First-principles data

Calculations on CaO(100) [Fm3̄m] grown on SiO₂(101̄1) [P3₂21], fit 2 with r2SCAN+rVV10 with HSE06 band edges yield a band offset VBM(CaO) − VBM(SiO₂) of 1.44 eV and a band offset CBM(CaO) − CBM(SiO₂) of -1.11 eV.